Ca3Pd3Pt (Cmcm) by r²SCAN → palladium 4d occupation number per atom 9.6, Pd 4d-band center vs. EF (occupied states) -2.90 eV, platinum 5d occupation number per atom 9.3, Pt 5d-band center vs. EF (occupied states) -2.67 eV
TaNb6W (P4/mmm) by r²SCAN → small-sphere absorption in water over the 400–700 nm range 13 μm²/μm³, small-sphere absorption in water over the 700–1350 nm range 5.0 μm²/μm³
Ra2AcRuO6 (C2/m) by r²SCAN → electron DOS effective mass 1.5 m_0, conduction band effective density of states Nc at room temperature 4.7e+19 per cm³, energy separation to the next conduction band of the same spin 0.39 eV, effective mass of a hole (m*h) 3.3 m_0, mh* (DOS) 4.0 m_0, Nv at room temperature 2e+20 per cm³
Pd5In3 (Pbam) by r²SCAN → shear modulus μ 35.4 GPa, modulus of elasticity in tension 98.1 GPa, ν 0.39, density 10.9 g cm⁻³, B 144 GPa, universal anisotropy index A^U 0.82